DFT results

DFT (r2SCAN) run on LiPuAg₂Sb₂ (P3̄m1) finished: net magnetic moment = 0.00 μB/atom
DFT (r2SCAN) run on Ti₅NbSn₂ (I4/mmm) finished: net magnetic moment = 0.00 μB/atom
DFT (r2SCAN) run on NaCuCd₂F₈ (Cmmm) finished: net magnetic moment = 0.00 μB/atom
DFT (r2SCAN) run on Ti₃CoPt₂ (P4/mmm) finished: net magnetic moment = 0.34 μB/atom
r2SCAN+rVV10 run on AgCu₅Cl₁₂ (P1̄) finished: net magnetic moment = 0.00 μB/atom
DFT (r2SCAN) run on LiAc₂RuO₆ (C2/m) finished: net magnetic moment = 0.00 μB/atom
DFT (r2SCAN) run on CaCo₂As₂ (P4/nmm) finished: net magnetic moment = 0.00 μB/atom
r2SCAN+rVV10 run on MnSb2N4H8S4 (C2/c) finished: net magnetic moment = 0.00 μB/atom
DFT (r2SCAN) run on VPdPt (Cmcm) finished: net magnetic moment = 0.00 μB/atom
r2SCAN+U run on InPu₂F₈ (Cm) finished: net magnetic moment = 0.82 μB/atom
r2SCAN+rVV10 run on Li₃Ce₃HfSe₈ (R3̄m) finished: net magnetic moment = 0.20 μB/atom
DFT (r2SCAN) run on La2YbNbO6 (P21/c) finished: net magnetic moment = 0.10 μB/atom